DFT results

HSE06 hybrid DFT run on CdGaSbS [R3m, rhombohedral], Cd vacancy defect (VCd) finished: E(0/1−) - E_VBM = 0.03 eV, E_CBM - E(0/1−) = 0.88 eV, E(1−/2−) - E_VBM = 0.12 eV, E_CBM - E(1−/2−) = 0.79 eV